melt-quenched amorphous InGaZnO$_{4}$ (quench rate 270 K/ps), O atom (neighbours Ga at 1.86 Å (which has 5 O), Ga at 1.87 Å (3 O), Zn at 1.95 Å (5 O); 3.23 Å from the defect) at an O vacancy (charge 0; the missing O was bonded to 1 In, 2 Ga and 1 Zn; nearest metals Ga at 1.5 Å, Zn at 1.7 Å, Ga at 2.4 Å, In at 2.5 Å and In at 3.5 Å)
functional: DFT (r2SCAN)
remark: not checked against measurements; a learned potential made the glass; with the core hole its sign may differ
initial-state O 1s core-level binding energy shift relative to the O average in the defect-free film: -0.03 eV
initial-state O 1s core-level shift (CLS) from the same atom's binding energy in the pristine structure: -0.47 eV